amorphous In-Ga-Zn oxide (In:Ga:Zn = 2:3:1), O atom (bonded to 2 Ga and 1 Zn; 2.48 Å from the defect) at interstitial H (charge -1; as H on metal; nearest metals Ga at 1.7 Å, In at 2.2 Å, Ga at 2.8 Å, Zn at 2.9 Å and In at 3.0 Å) | HSE06 on r2SCAN geometries (remark: such values missed their lab check; a learned potential made the glass; usually not the lowest form at this charge; includes a lasting rearrangement of the glass) | quadrupole coupling C_Q of ¹⁷O 5.30 MHz
In-Ga-Zn oxide (amorphous, 3:1:1 metal atomic ratio), O atom (bonded to 3 In and 1 Zn; 3.88 Å from the defect) at an O vacancy (charge +2; the missing O was bonded to 4 In; nearest metals In at 2.2 Å, In at 2.4 Å, In at 2.5 Å, In at 2.8 Å and Zn at 3.3 Å) | HSE06 on r2SCAN geometries (remark: such values missed their lab check; a learned potential made the glass; includes a lasting rearrangement of the glass) | quadrupole coupling C_Q of ¹⁷O -3.32 MHz
In-Ga-Zn oxide (amorphous, 5:1:3 metal atomic ratio), O atom (bonded to 3 In and 1 Zn; 3.86 Å from the defect) at an O vacancy (charge 0; the missing O was bonded to 2 In, 1 Ga and 1 Zn; nearest metals In at 1.7 Å, In at 1.9 Å, Zn at 2.6 Å, Ga at 3.2 Å and Ga at 3.3 Å) | LAK on r2SCAN geometries (remark: such values missed their lab check; a learned potential made the glass; the sign means little, as η is near 1) | quadrupole coupling C_Q of ¹⁷O -3.14 MHz
amorphous In-Zn mixed oxide with a molar In-to-Zn ratio of 1:2, O atom (bonded to 4 Zn; 3.60 Å from the defect) at interstitial H (charge +1; as a hydroxyl; nearest metals Zn at 2.4 Å, Zn at 2.4 Å, Zn at 2.5 Å, Zn at 2.6 Å and In at 2.8 Å) | LAK on r2SCAN geometries (remark: such values missed their lab check; a learned potential made the glass) | quadrupole coupling C_Q of ¹⁷O 2.00 MHz
amorphous In-Zn mixed oxide with a molar In-to-Zn ratio of 2:1, O atom (bonded to 4 In; 3.62 Å from the defect) at an O vacancy holding one H (charge +1; as H on metal; the missing O was bonded to 2 In and 1 Zn; nearest metals Zn at 1.8 Å, In at 2.1 Å, In at 2.6 Å, In at 3.7 Å and Zn at 3.8 Å) | r²SCAN (remark: such values missed their lab check; a learned potential made the glass; includes a lasting rearrangement of the glass) | quadrupole coupling C_Q of ¹⁷O -1.52 MHz | field-gradient asymmetry η 0.53
underdense amorphous InGaZnO₄ of density 5.53 g/cm³, O atom (bonded to 1 Ga and 2 Zn; 3.79 Å from the defect) at interstitial H (charge -1; as H on metal; nearest metals Ga at 1.5 Å, Ga at 2.7 Å, Ga at 2.8 Å, Ga at 3.2 Å and Zn at 3.3 Å) | HSE06 on r2SCAN geometries (remark: such values missed their lab check; a learned potential made the glass; usually not the lowest form at this charge; includes a lasting rearrangement of the glass) | quadrupole coupling C_Q of ¹⁷O 5.32 MHz
amorphous Ga-Zn mixed oxide with a molar Ga-to-Zn ratio of 5:1, O atom (bonded to 3 Ga at 1.83 to 1.91 Å), defect-free, quenched sample 5 | r²SCAN (remark: such values missed their lab check; a learned potential made the glass) | quadrupole coupling C_Q of ¹⁷O 5.52 MHz | field-gradient asymmetry η 0.34
In-Ga-Zn oxide (amorphous, 1:2:1 metal atomic ratio), O atom (bonded to 2 In and 2 Zn; 3.10 Å from the defect) at an O vacancy (charge 0; the missing O was bonded to 1 In, 1 Ga and 1 Zn; nearest metals In at 1.3 Å, Ga at 1.7 Å, Zn at 3.2 Å, In at 3.4 Å and Zn at 3.5 Å) | LAK on r2SCAN geometries (remark: such values missed their lab check; a learned potential made the glass; includes a lasting rearrangement of the glass) | quadrupole coupling C_Q of ¹⁷O 1.73 MHz
amorphous In-Zn mixed oxide with a molar In-to-Zn ratio of 1:3, O atom (bonded to 1 In and 3 Zn; 3.32 Å from the defect) at an O vacancy with one H 3.4 Å away (charge -1; as H on metal; the missing O was bonded to 3 In and 1 Zn; the metals nearest to the vacant site are In at 1.7 Å, Zn at 2.0 Å, Zn at 2.2 Å, Zn at 2.7 Å and Zn at 3.0 Å) | HSE06 on r2SCAN geometries (remark: such values missed their lab check; a learned potential made the glass; it may ionize in a larger cell; metals trap two of the electrons, and in HSE06 such forms are almost never as stable as charge +1) | quadrupole coupling C_Q of ¹⁷O 3.33 MHz
amorphous In-Zn mixed oxide with a molar In-to-Zn ratio of 1:1, O atom (bonded to 3 In and 1 Zn; 3.31 Å from the defect) at an O vacancy holding two H (charge 0; as two H on metals; the missing O was bonded to 2 In and 2 Zn; nearest metals Zn at 2.0 Å, In at 2.1 Å, Zn at 2.5 Å, In at 2.7 Å and In at 3.4 Å) | LAK on r2SCAN geometries (remark: such values missed their lab check; a learned potential made the glass; the structure isn't a minimum in HSE06) | quadrupole coupling C_Q of ¹⁷O -1.89 MHz
amorphous Ga-Zn mixed oxide with a molar Ga-to-Zn ratio of 1:2, O atom (bonded to 4 Zn; 2.73 Å from the defect) at an O vacancy holding two H (charge 0; as two H on metals; the missing O was bonded to 1 Ga and 3 Zn; nearest metals Ga at 1.8 Å, Zn at 2.1 Å, Zn at 2.2 Å, Zn at 3.1 Å and Zn at 3.2 Å) | HSE06 on r2SCAN geometries (remark: such values missed their lab check; a learned potential made the glass; includes a lasting rearrangement of the glass) | quadrupole coupling C_Q of ¹⁷O -2.52 MHz
amorphous Ga-Zn mixed oxide with a molar Ga-to-Zn ratio of 2:1, O atom (bonded to 1 Ga and 3 Zn; 3.38 Å from the defect) at an O vacancy (charge 0; the missing O was bonded to 2 Ga and 2 Zn; nearest metals Zn at 2.1 Å, Ga at 2.2 Å, Ga at 2.2 Å, Zn at 2.3 Å and Ga at 3.5 Å) | LAK on r2SCAN geometries (remark: such values missed their lab check; a learned potential made the glass; the sign means little, as η is near 1) | quadrupole coupling C_Q of ¹⁷O 1.23 MHz